Calculated properties

Compound & Case & Functional & net magnetic moment of the simulation cell (spin only) [μ_B] & Largest single-site spin moment (m$_{max}$) [μ_B] \\
\hline
weberite (Na$_{2}$MgAlF$_{7}$) & neutral F vacancy defect (Vac$_{\mathrm{F}}$) (next to 2 Mg), 44-atom cell & PBEsol & 1 & 0.028 \\